Simulation summary

Calculations on LuSc3O6 (space group R3) with PBEsol yield an elastic constant C33 of 236.2 GPa, an elastic constant C44 of 83.76 GPa, a Poisson's ratio (Hill average) of 0.302, a longitudinal speed of sound in a polycrystal of 7.114 km/s, a transverse speed of sound in a polycrystal of 3.785 km/s and an elastic Debye temperature of 550.8 K.

Calculations on Sn2ZrN4 (space group R3m) with PET-OMAD-S+D3(BJ) (machine-learned potential) (remark: without LO-TO splitting) yield a top optical phonon of 785 cm-1.